Task: estimate the r2SCAN meta-GGA result for Mg5PdAl [P4/mmm] (on the lattice of Mg5PdIn).
Answer: D(E) averaged from about 0.2 eV below to about 0.2 eV above EF 0.325 states/eV per atom